Relaxed structures from a DFT study of an N vacancy near the interface of Al2SiO5 on GaN(0001)

They can include metastable forms and reference structures, such as a clean host or a free molecule. Learned potentials proposed many of the starting structures, and made any amorphous part.

A periodic cell (Al60Ga150H8N149O152Si30, charge -2, net moment 1 μB), relaxed in HSE06:
549
Lattice="11.037 11.47 0 -11.92 11.47 0 0.5053 -0.5656 23.5528" pbc="T T T"
N -10.483 10.139 0.044
N 0.992 10.142 0.047
N -8.333 12.398 0.028
N 3.142 12.4 0.036
N 0.465 1.665 0.054
N 2.694 3.97 0.088
N -3.408 5.555 0.077
N -1.198 7.851 0.069
N -4.245 8.605 0.056
N 7.235 8.606 0.055
N -2.102 10.876 0.085
N 9.377 10.871 0.075
N 0.023 13.138 0.068
N 2.252 15.436 0.098
N -3.846 17.025 0.085
N -1.638 19.32 0.077
Ga 3.635 7.541 0.543
Ga -3.464 12.201 0.509
Ga 8.015 12.197 0.495
Ga -6.537 12.969 0.498
Ga 4.941 12.967 0.498
Ga 7.128 15.204 0.546
Ga -0.797 3.007 0.637
Ga 1.415 5.306 0.626
Ga -1.61 6.01 0.616
Ga -4.788 6.825 0.636
Ga -5.632 9.836 0.577
Ga 5.847 9.837 0.57
Ga -8.661 10.56 0.601
Ga 2.815 10.562 0.603
Ga -4.349 15.206 0.556
Ga -7.411 15.992 0.582
Ga 4.065 15.988 0.59
Ga 0.977 16.772 0.647
Ga -2.049 17.481 0.633
Ga -5.227 18.296 0.636
Ga 3.194 19.008 0.553
Ga 0.584 8.337 0.661
Ga -2.546 9.086 0.732
Ga -11.814 11.379 0.715
Ga -0.336 11.384 0.727
Ga -9.679 13.666 0.686
Ga 1.798 13.666 0.702
Ga -1.238 14.476 0.66
Ga 0.145 19.806 0.67
Ga -2.986 20.555 0.734
N -3.887 3.744 2.51
N -7.865 7.569 2.544
N 3.616 7.566 2.532
N -5.636 9.887 2.537
N 5.846 9.883 2.531
N -3.455 12.165 2.487
N 8.027 12.16 2.475
N -6.526 12.921 2.473
N 4.953 12.919 2.477
N -4.325 15.214 2.52
N -7.405 15.975 2.543
N -0.799 2.988 2.576
N 1.42 5.308 2.568
N -1.659 6.046 2.567
N -4.761 6.815 2.588
N 0.558 8.341 2.589
N -2.536 9.106 2.644
N -8.723 10.622 2.554
N 2.756 10.622 2.56
N -11.827 11.374 2.627
N -0.35 11.384 2.641
N -9.634 13.67 2.605
N 1.847 13.667 2.623
N -1.235 14.455 2.602
N 4.066 15.974 2.557
N 0.984 16.772 2.594
N -2.097 17.514 2.584
N -5.198 18.282 2.588
N 0.121 19.809 2.599
N -2.974 20.571 2.646
Ga 0.514 1.702 3.228
Ga -2.575 2.47 3.169
Ga 2.75 4.012 3.173
Ga -0.34 4.772 3.205
Ga -3.438 5.528 3.184
Ga -6.538 6.295 3.184
Ga 4.945 6.292 3.179
Ga 1.882 7.071 3.231
Ga -1.208 7.822 3.234
Ga -4.328 8.599 3.215
Ga 7.155 8.595 3.216
Ga 4.08 9.344 3.184
Ga -7.405 9.35 3.197
Ga 1.001 10.121 3.243
Ga -2.134 10.904 3.234
Ga 9.349 10.9 3.23
Ga -5.213 11.665 3.182
Ga 6.273 11.66 3.172
Ga -8.279 12.4 3.192
Ga 3.202 12.399 3.204
Ga -3.016 13.943 3.188
Ga -6.091 14.7 3.17
Ga 5.388 14.702 3.166
Ga 2.307 15.472 3.206
Ga -0.78 16.242 3.23
Ga -3.877 16.996 3.198
Ga -1.644 19.291 3.249
Ga -10.471 10.122 3.25
Ga 0.082 13.176 3.261
Ga 1.441 18.539 3.251
N -2.567 2.465 5.121
N 2.744 4.021 5.114
N -0.34 4.766 5.145
N -3.435 5.527 5.138
N -6.538 6.299 5.141
N 4.948 6.293 5.133
N 4.073 9.354 5.145
N -5.214 11.661 5.141
N 6.278 11.653 5.132
N -8.302 12.415 5.137
N -3.003 13.939 5.142
N -6.093 14.698 5.124
N 5.386 14.704 5.123
N 0.508 1.694 5.157
N 1.868 7.077 5.171
N -1.212 7.835 5.177
N -4.325 8.599 5.163
N 7.159 8.593 5.165
N -7.416 9.368 5.159
N -10.479 10.131 5.195
N 0.986 10.13 5.187
N -2.12 10.898 5.176
N 9.364 10.89 5.173
N 3.189 12.405 5.16
N 0.093 13.172 5.203
N 2.298 15.464 5.162
N -0.778 16.234 5.173
N -3.873 16.992 5.154
N 1.427 18.541 5.193
N -1.645 19.303 5.193
Ga 2.283 2.238 5.738
Ga 0.099 -0.088 5.832
Ga -0.802 2.983 5.77
Ga -3.886 3.738 5.764
Ga 4.509 4.509 5.772
Ga 1.428 5.284 5.777
Ga -1.664 6.041 5.772
Ga -4.772 6.804 5.771
Ga 6.708 6.799 5.778
Ga -7.837 7.585 5.814
Ga 3.644 7.569 5.798
Ga 0.555 8.349 5.827
Ga -2.556 9.105 5.798
Ga 8.928 9.101 5.806
Ga -5.655 9.873 5.803
Ga 5.831 9.868 5.793
Ga 2.756 10.621 5.824
Ga -0.351 11.386 5.836
Ga -3.45 12.165 5.802
Ga 8.042 12.161 5.794
Ga -6.556 12.929 5.801
Ga 4.951 12.926 5.782
Ga 1.868 13.683 5.818
Ga -1.24 14.452 5.799
Ga -4.338 15.204 5.787
Ga 4.066 15.985 5.777
Ga 0.989 16.75 5.808
Ga -2.104 17.512 5.795
Ga -8.72 10.653 5.863
Ga 0.122 19.828 5.853
N 2.215 2.292 7.641
N -0.814 2.994 7.713
N -3.888 3.733 7.716
N 4.504 4.503 7.721
N 1.419 5.309 7.717
N -1.654 6.047 7.712
N -4.773 6.798 7.72
N 6.704 6.793 7.726
N 3.649 7.562 7.743
N -2.545 9.099 7.749
N 5.83 9.866 7.747
N -3.44 12.16 7.747
N 8.058 12.154 7.743
N -6.593 12.923 7.743
N 4.944 12.929 7.73
N -1.231 14.45 7.747
N -4.345 15.193 7.742
N 4.058 15.985 7.728
N -2.092 17.514 7.739
N 0.098 -0.1 7.793
N -7.832 7.585 7.757
N 0.566 8.369 7.778
N 8.935 9.091 7.758
N -5.65 9.866 7.751
N 2.75 10.614 7.789
N -8.713 10.683 7.833
N -0.358 11.38 7.799
N 1.863 13.675 7.787
N 0.993 16.753 7.754
N 0.142 19.852 7.806
Ga 0.501 1.715 8.347
Ga 2.729 4.028 8.35
Ga -0.33 4.765 8.337
Ga -3.427 5.53 8.301
Ga 6.281 11.662 8.348
Ga -3.876 16.991 8.321
Ga -2.551 2.475 8.369
Ga -6.536 6.289 8.4
Ga 4.943 6.266 8.402
Ga 1.888 7.068 8.385
Ga -1.204 7.827 8.359
Ga -4.319 8.58 8.358
Ga 7.16 8.573 8.364
Ga 4.075 9.323 8.429
Ga -2.14 10.875 8.426
Ga 9.364 10.867 8.425
Ga -5.237 11.675 8.351
Ga 3.202 12.392 8.412
Ga 0.078 13.171 8.398
Ga -2.998 13.943 8.381
Ga -6.132 14.677 8.411
Ga 5.377 14.718 8.363
Ga 2.309 15.478 8.397
Ga -0.77 16.232 8.366
Ga 1.453 18.54 8.405
Ga -1.629 19.304 8.382
Ga -7.412 9.36 8.463
Ga 0.989 10.144 8.471
Ga -10.446 10.171 8.531
Ga -8.407 12.541 8.5
N -3.39 5.523 10.227
N -3.855 16.981 10.247
N 0.493 1.687 10.305
N -2.519 2.482 10.33
N 2.724 4.015 10.312
N -0.306 4.753 10.288
N 1.903 7.052 10.319
N -1.154 7.798 10.297
N -4.282 8.528 10.301
N 7.153 8.548 10.303
N -5.176 11.649 10.259
N 6.287 11.683 10.275
N -2.975 13.953 10.34
N 5.38 14.719 10.312
N -0.751 16.22 10.316
N 1.471 18.518 10.337
N -1.577 19.285 10.322
N 4.943 6.218 10.361
N -7.335 9.236 10.407
N 4.082 9.283 10.383
N 9.335 10.844 10.405
N -2.156 10.854 10.406
N 3.206 12.379 10.383
N 0.064 13.163 10.365
N -6.161 14.593 10.357
N 2.3 15.469 10.365
N 4.519 17.699 10.354
N -10.387 10.211 10.544
N 0.987 10.168 10.487
Ga 2.397 2.092 10.612
Ga -3.869 3.775 10.848
Ga -1.636 6.024 10.84
Ga -0.747 2.996 10.946
Ga 1.441 5.283 10.937
Ga -4.742 6.748 10.874
Ga 6.716 6.753 10.885
Ga 0.595 8.317 10.937
Ga -5.562 9.838 10.887
Ga 5.859 9.867 10.896
Ga 4.976 12.923 10.937
Ga 1.851 13.668 10.886
Ga -4.378 15.211 10.856
Ga -2.089 17.505 10.853
Ga 0.061 -0.07 11.018
Ga 4.482 4.434 11.013
Ga -2.533 9.009 10.998
Ga 8.927 9.008 10.999
Ga -0.425 11.404 11.046
Ga -3.48 12.181 10.96
Ga 8.027 12.175 10.954
Ga -1.229 14.473 10.978
Ga 4.062 15.96 11.04
Ga 0.991 16.769 10.964
Ga 0.201 19.833 10.961
Ga -7.814 7.489 11.121
Ga 3.649 7.494 11.104
Ga 2.826 10.581 11.106
Ga -6.637 12.637 11.098
Ga -8.341 10.633 11.364
H -2.409 8.68 12.492
H -2.925 20.107 12.488
O 2.309 1.989 12.555
O 6.018 10.314 12.614
O -5.442 10.38 12.596
O -3.891 3.811 12.7
O -1.669 5.645 12.69
O -4.611 6.382 12.664
O 1.799 13.551 12.75
O -4.325 15.303 12.707
O -2.12 17.149 12.702
O -5.073 17.873 12.677
O 1.197 5.459 12.846
O 0.948 8.187 12.754
O 7.928 12.546 12.832
O -3.542 12.562 12.837
O 5.031 13.271 12.803
O 0.539 19.604 12.786
O -0.363 0.368 12.876
O -0.313 3.147 12.852
O 4.124 4.134 12.896
O 3.57 7.092 12.895
O 3.299 10.459 12.882
O -0.817 11.835 12.909
O -6.399 13.311 12.877
O -0.821 14.618 12.89
O 3.728 15.593 12.914
O 0.734 16.897 12.867
O 3.142 18.407 12.874
O -8.115 9.94 13.089
Al 0.708 1.753 13.407
Al -4.762 13.746 13.437
Al 6.687 13.715 13.41
Al -0.312 4.813 13.467
Al -3.267 5.412 13.491
Al 0.181 13.245 13.511
Al -8.05 13.635 13.542
Al -0.79 16.292 13.492
Al -3.72 16.9 13.492
Al 3.437 13.71 13.596
Al 2.162 6.647 13.779
Al 1.698 18.116 13.769
Al -2.4 11.65 13.883
Al 9.107 11.657 13.867
O -3.334 10.094 14.011
O 8.163 10.098 14.012
Si -5.024 10.076 14.086
Si 6.477 10.063 14.095
Si 0.558 8.814 14.185
Si 0.111 20.255 14.203
Al -5.11 7.024 14.255
Al 6.34 7.012 14.277
Si 4.256 4.71 14.421
Si -8.588 10.642 14.429
Si 2.875 10.803 14.376
Si 3.83 16.239 14.429
O -0.973 8.873 14.509
O -10.177 10.178 14.505
O 1.347 10.193 14.454
O -8.422 12.218 14.487
O -1.429 20.287 14.475
O -3.337 7.027 14.601
O -5.517 8.632 14.575
O 5.981 8.632 14.631
O -3.804 18.482 14.625
O 3.024 12.371 14.654
O 5.537 5.556 14.817
Al -2.644 8.63 14.839
Al 8.825 8.612 14.834
O 5.116 17.067 14.826
O -2.721 4.479 14.882
O -3.144 15.951 14.866
O 0.891 1.719 15.091
O 2.949 5.484 15.092
O 1.17 7.531 15.072
O -4.724 13.842 15.117
O 6.704 13.85 15.085
O -7.876 14.657 15.1
O 3.661 14.722 15.132
O 2.505 16.966 15.104
O 0.728 18.984 15.098
O -0.275 5.247 15.247
O -5.451 11.148 15.183
O 6.055 11.168 15.162
O 0.348 13.189 15.186
O -0.719 16.709 15.275
O -2.177 12.198 15.472
O 9.358 12.212 15.456
O 3.565 10.285 15.835
O -7.927 10.248 15.928
Si -1.695 4.759 16.015
Si -2.15 16.223 16.028
Al 0.107 6.762 16.42
O -2.887 9.214 16.413
O 8.624 9.223 16.406
Al -0.33 18.217 16.439
Al 1.081 0.827 16.498
Al 5.181 11.089 16.639
Al 0.642 12.312 16.576
Si -5.225 13.892 16.589
Si 6.252 13.901 16.574
Al -6.317 11.09 16.667
Al -8.282 13.895 16.747
Al 3.216 13.863 16.726
O -1.352 3.373 16.839
O -6.605 12.992 16.828
O 4.888 12.981 16.831
O -1.821 14.831 16.849
Al 2.783 5.054 16.95
O -1.761 6.114 16.946
O -10.699 10.603 16.927
O 0.787 10.596 16.885
O 1.782 3.516 16.971
Al -2.428 12.821 17.006
Al 9.067 12.815 16.995
O 1.32 14.979 16.966
Al 2.333 16.502 16.955
O -2.218 17.574 16.962
O -9.215 12.465 17.246
O -5.303 15.346 17.227
O 6.162 15.348 17.224
O 2.269 12.458 17.301
O 1.47 6.189 17.41
O -0.298 8.162 17.389
Al 2.67 10.645 17.382
Al -8.823 10.658 17.44
O 1.031 17.646 17.431
O -0.74 19.622 17.398
O 7.358 13.08 17.528
O -4.135 13.066 17.557
Al 0.244 3.238 17.691
O 4.023 3.904 17.726
O 3.895 6.615 17.69
O -4.762 6.77 17.749
O 6.714 6.765 17.743
Al -0.216 14.712 17.691
O 3.564 15.346 17.738
O 3.455 18.08 17.7
O -0.154 1.389 17.844
Si -3.335 9.692 17.83
Si 8.158 9.693 17.819
O -4.946 10.131 17.783
O 6.549 10.132 17.763
O -0.61 12.859 17.879
Si 0.41 9.433 17.966
Si -0.041 20.892 17.988
Al -3.037 6.732 18.218
O -9.45 9.057 18.222
O 2.039 9.06 18.185
O 4.227 10.801 18.202
O -2.542 11.173 18.227
O 8.944 11.184 18.211
Al -3.482 18.197 18.226
O -7.264 10.84 18.258
Al 2.417 7.327 18.445
Si -6.156 6.893 18.53
Si 5.322 6.894 18.524
Al 1.978 18.789 18.458
Al 5.112 15.546 18.592
Al -6.35 15.555 18.594
O -3.022 8.437 18.814
O 8.455 8.437 18.806
O -0.153 4.094 19.146
O -0.608 15.575 19.14
Al -6.035 10.058 19.233
Al 5.453 10.055 19.209
O -0.22 10.201 19.202
Al -1.165 11.618 19.249
Al 10.324 11.624 19.233
O -0.687 21.654 19.22
O -2.63 5.309 19.259
O -6.506 8.302 19.273
O 4.977 8.304 19.261
O -3.085 16.78 19.278
O -2.309 2.545 19.448
Al -4.378 13.202 19.41
Al 7.102 13.202 19.392
O -2.752 14.017 19.462
O 5.373 5.584 19.55
O -5.724 14.288 19.643
O 5.754 14.283 19.638
O 4.932 17.047 19.552
Si -1.703 4.086 19.65
Si -2.149 15.56 19.662
O 2.069 6.963 20.047
O -4.815 11.552 19.994
O 6.662 11.551 19.971
O 1.627 18.426 20.061
O -0.784 0.909 20.882
O -1.232 12.372 20.899
O -6.123 10.013 21.087
O 5.349 10.02 21.069
O 1.424 2.571 21.312
O -1.344 3.817 21.278
O 2.322 4.732 21.313
O -2.088 7.302 21.312
O 8.031 9.841 21.345
O -10.176 11.094 21.304
O 1.298 11.1 21.313
O -4.253 13.468 21.347
O 7.225 13.459 21.336
O 0.975 14.042 21.325
O -1.78 15.286 21.288
O 1.88 16.198 21.329
O -2.528 18.778 21.317
O -5.128 7.488 21.357
O 6.348 7.498 21.355
O -8.55 9.043 21.372
O 2.922 9.045 21.371
O -3.442 9.837 21.354
O -7.312 14.1 21.415
O 4.164 14.1 21.414
Al -2.038 2.146 21.526
Al -5.819 5.872 21.521
Al 5.659 5.88 21.52
O 0.294 6.035 21.476
Si 2.409 6.363 21.498
O 4.045 6.686 21.502
Al 4.603 8.442 21.547
O 0.232 8.651 21.462
Si -4.72 10.789 21.491
Si 6.753 10.794 21.477
Al -2.479 13.618 21.538
Si -5.681 14.415 21.522
Si 5.797 14.409 21.516
O -5.232 15.958 21.501
O 6.249 15.951 21.5
O -0.152 17.499 21.489
Si 1.97 17.827 21.51
O 3.605 18.149 21.511
O -0.205 20.114 21.466
Al 0.465 4.238 21.586
Al -6.872 8.433 21.552
Al 0.024 15.707 21.609
Al -3.553 8.125 21.715
Al 7.926 8.131 21.715
Al 0.835 0.992 21.755
Al 3.05 3.215 21.8
Si -9.957 9.59 21.827
Si 1.517 9.596 21.829
Al 0.387 12.465 21.768
Al 2.606 14.68 21.809
Si -0.604 7.32 21.87
Si -1.044 18.788 21.877
H -2.946 5.005 22.612
H -1.594 10.233 22.621
H 9.884 10.222 22.612
H -7.878 11.83 22.563
H 3.592 11.836 22.57
H -3.377 16.475 22.62
N 6.733 11.13 23.245
N -4.741 11.13 23.255
N -2.014 1.933 23.418
N 2.312 6.532 23.367
N -2.453 13.406 23.432
N -5.606 14.166 23.416
N 5.87 14.162 23.414
N 1.872 17.998 23.38
N 0.21 4.176 23.513
N -6.008 5.718 23.538
N 5.472 5.724 23.532
N -6.849 8.74 23.505
N 4.627 8.746 23.5
N -0.23 15.645 23.535
